With TM, we obtain for NiPtSi2 (nickel platinum silicide) (Pmc21, orthorhombic) (keeping the IrPtSi2 lattice) a density of electronic states g(E) within roughly 0.2 eV on either side of the Fermi level of 0.279 states/eV per atom.

Calculations on Ga4SbAs3 (Cm, monoclinic) ([001] axis strained by +3%, remaining dimensions unchanged) with DFT-r2SCAN yield an energy relative to the unstrained structure of 8.195 meV per atom and a uniaxial normal stress (compression negative) of 3.480 GPa.

Calculations on TiTe3 (titanium tritelluride) (P21/m, monoclinic) with rev-vdW-DF2 yield a lattice parameter along the a axis of 5.926 Å, a lattice parameter b of 3.720 Å, a c lattice constant of 9.868 Å, a ρ of 6.644 g/cm^3, an average nearest-neighbor distance of 2.829 Å and a β angle of the conventional unit cell of 98.19 deg.

With rev-vdW-DF2, we obtain for MgAl2SnO6 (magnesium aluminum tin oxide) (P-3m1, trigonal) (pressure: 1.5 GPa) a 589 nm reflectivity of 9.372 %, a n at 589 nm of 1.870, an imaginary refractive index (589 nm) of 0.131, a n at 193 nm of 2.117 and an imaginary refractive index (193 nm) of 0.329.

Calculations on PbMgSe2 (lead magnesium selenide) (Amm2, orthorhombic) with evGW0@r2SCAN yield a calculated bandgap of 1.33 eV.

With LC-ωPBE, we obtain for C2Cl4N3P (Cmcm, orthorhombic) (pressure: 1 GPa) a calculated minimum direct band gap of 10.89 eV.

With DFT-r2SCAN, we obtain for GaNiSi2O6 (R3, rhombohedral) (R3-type order, 100% pairs of dissimilar atoms) a density of electronic states g(E) within roughly 0.4 eV on either side of the Fermi level of 0.304 states/eV per atom, a spin polarization near the Fermi level of -89.34 % and a maximum atom-resolved spin moment of 1.082 μB.

Calculations on La2FeAlO6 (lanthanum iron aluminum oxide) (C2/m, monoclinic) (under biaxial strain of +2% in the (001) plane) with DFT-PBEsol yield a net magnetization of 0.50 μ_B/atom.

With DFT-r2SCAN, we obtain for AuCuFe2O4 (gold copper iron oxide) (P-6m2, hexagonal) (under biaxial strain of +1.2% in the (0001) plane) a strain along the (0001) plane normal of -0.641 %.

Calculations on Hf2CSe MAX phase (under biaxial strain of +2.4% in the (0001) plane, other dimensions fixed) with DFT-r2SCAN yield a density of electronic states g(E) within roughly 0.2 eV on either side of the Fermi level of 0.175 states/eV per atom, an energy relative to the unstrained structure of 22.03 meV per atom and an average of the two in-plane principal stresses (tension taken as positive) of 8.910 GPa.

With r2SCAN+SOC, we obtain for MgAu2Ga (Fm-3m) a density of electronic states g(E) within roughly 0.2 eV on either side of the Fermi level of 0.268 states/eV per atom.

With DFT-r2SCAN, we obtain for Pb3Cd2Se2Te3 (R3m) a heat of formation of -0.53 eV atom⁻¹.

Calculations on the V-Mo compound V3Mo5 (Im-3m, cubic) with DFT-r2SCAN yield a volume per atom of 14.7 Å³/atom.

Calculations on CoAg2CuSn4 (P3m1) with DFT-PBEsol yield a calculated bandgap of 0.00 eV.

With DFT-HSE06, we obtain for Na2CaBe2F8 (R-3m) a ρ of 2.919 g/cm^3, an average nearest-neighbor distance of 1.708 Å, a lattice parameter along the a axis of 5.266 Å, a c lattice constant of 18.20 Å and an average distance from the Ca site to its 6 nearest neighbors of 2.351 Å.

Calculations on MgCdSn2O6 (magnesium cadmium tin oxide) (R3, rhombohedral) with vdW-DF-C09 yield a calculated minimum direct band gap of 1.862 eV.

With DFT-r2SCAN, we obtain for Mo2Ag3Co3 (Amm2) (+3% uniaxial strain along [010]) a net magnetization of 0.59 μ_B/atom.

As measured, CaC2 (C11 tetragonal, I4/mmm) at ambient pressure has a density of 2.22 g/cm³. As measured, CaC2 (tetragonal, I4/mmm) at ambient pressure has a = 3.878, c = 6.383 Å. With DFT-PBEsol, we obtain for CaC2 (calcium carbide) (I4/mmm, tetragonal) (pressure: 2 GPa) a lattice parameter along the a axis of 3.776 Å, a c lattice constant of 6.308 Å, a ρ of 2.367 g/cm^3, an average nearest-neighbor distance of 1.681 Å, a minimum first-shell distance around C of 1.260 Å and a d_max from C to its first coordination shell of 1.260 Å.

With SevenNet-l3i5 (machine-learned potential), we obtain for PdTl2F3Br (Amm2, orthorhombic) a softest optical mode frequency at q = 0 (negative if unstable) of 17.34 cm⁻¹.

With DFT-r2SCAN, we obtain for IrF4 (iridium tetrafluoride) (Fdd2, orthorhombic) (under biaxial strain of +1% in the (100) plane, other dimensions fixed) a maximum atom-resolved spin moment of 0.698 μB, an energy relative to the unstrained structure of 0.047 meV per atom and an average of the two in-plane principal stresses (tension taken as positive) of 0.939 GPa.

Calculations on Ba2MnVO6 (Fm-3m) (at 10 GPa) with DFT-r2SCAN (remark: doubtful) yield a lattice parameter along the a axis of 7.702 Å, a ρ of 6.928 g/cm^3, an average nearest-neighbor distance of 2.085 Å and an average distance from the V site to its 6 nearest neighbors of 1.925 Å.

With DFT-r2SCAN, we obtain for VNiGe (vanadium nickel germanide) (P4/nmm, tetragonal) a ρ of 7.817 g/cm^3, an average nearest-neighbor distance of 2.400 Å, a lattice parameter along the a axis of 3.512 Å, a c lattice constant of 6.279 Å and an average distance from the V site to its 13 nearest neighbors of 2.801 Å.

With mBEEF, we obtain for the Ag-In compound Ag3In (I4/mmm, tetragonal) (+0.8% strain applied along the [001] axis) a calculated bandgap of 0.00 eV.

Calculations on the Ir-Al compound IrAl2 (Fm-3m, cubic) (+1% strain applied along the [111] axis) with DFT-PBEsol yield a density of electronic states g(E) within roughly 0.2 eV on either side of the Fermi level of 0.423 states/eV per atom, an average electron speed at the Fermi level of 8.405 10⁵ m/s, an energy relative to the unstrained structure of 0.649 meV per atom and a uniaxial normal stress (compression negative) of 1.302 GPa.

With vdW-DF3-opt1, we obtain for the Ta-Pd-Cu compound Ta4PdCu (P4/mmm, tetragonal) a volume per atom of 16.1 Å³/atom.

Calculations on CaAg2Ge2 (calcium silver germanide) (I4/mmm, tetragonal) with SCAN yield a calculated bandgap of 0.00 eV.

With rev-vdW-DF2, we obtain for LaLuSc2Se6 (lanthanum lutetium scandium selenide) (P3m1, trigonal) (-3% strain applied along the [1-100] axis) a calculated minimum direct band gap of 1.077 eV.

With DFT-r2SCAN, we obtain for PbWO4 (lead tungstate) (I41/amd, tetragonal) an elastic constant C13 of 51.38 GPa, an elastic constant C33 of 141.5 GPa, an elastic constant C44 of 15.15 GPa, a Poisson's ratio (Hill) of 0.386, a longitudinal acoustic velocity (polycrystalline average) of 3.630 km/s and a polycrystalline transverse sound velocity of 1.564 km/s.

Calculations on VPSe (Immm, orthorhombic) with DFT-PBEsol yield a density of electronic states g(E) within roughly 0.2 eV on either side of the Fermi level of 0.790 states/eV per atom, a spin polarization near the Fermi level of 12.81 % and a maximum atom-resolved spin moment of 0.262 μB.

With HSE06+D3(BJ), we obtain for C12H10Cl2HgN2O4 (P-1) (at 0.5 GPa) a calculated bandgap of 3.33 eV.

With PET-OMat-S (machine-learned potential), we obtain for Al3AgCoPdHf3 (P-6, hexagonal) a volume per atom of 17.2 Å³/atom.

Calculations on TaNb2VO10 (Cm) (at 2 GPa) with DFT-PBEsol yield a directionally averaged hole effective mass (harmonic mean) of 2.276 m₀.